Calculated properties

* glassy Ga2O3, O atom (neighbours Ga at 1.85 Å (which has 4 O), Ga at 1.86 Å (4 O), Ga at 1.99 Å (4 O); 3.24 Å from the defect) at an O vacancy holding two H (charge +1; as one H on metal and a hydroxyl; the missing O was bonded to 3 Ga; nearest metals Ga at 1.9 Å, Ga at 1.9 Å, Ga at 2.5 Å, Ga at 3.3 Å and Ga at 3.5 Å): LAK on r²SCAN geometries (remark: not checked against measurements; a learned potential made the glass; this form is never the stable one in HSE06) ¹⁷O Fermi contact term -149 MHz, ¹⁷O hyperfine tensor eigenvalue closest to zero -137 MHz, intermediate-magnitude ¹⁷O A-tensor principal component -137 MHz, ¹⁷O hyperfine tensor eigenvalue of greatest magnitude -172 MHz
* amorphous gallium zinc oxide with an atomic Ga:Zn ratio of 1:1, O atom (neighbours Ga at 1.90 Å (which has 4 O), Zn at 1.95 Å (3 O), Zn at 2.03 Å (4 O), Zn at 2.14 Å (4 O); 3.86 Å from the defect) at an O vacancy holding one H (charge 0; as H on metal; the missing O was bonded to 2 Ga and 1 Zn; nearest metals Ga at 1.6 Å, Ga at 1.9 Å, Zn at 2.5 Å, Zn at 3.0 Å and Zn at 3.3 Å): LAK on r²SCAN geometries (remark: not checked against measurements; a learned potential made the glass; this form is never the stable one in HSE06) ¹⁷O Fermi contact term -30.0 MHz, ¹⁷O hyperfine tensor eigenvalue closest to zero -21.3 MHz, intermediate-magnitude ¹⁷O A-tensor principal component -21.5 MHz, ¹⁷O hyperfine tensor eigenvalue of greatest magnitude -47.3 MHz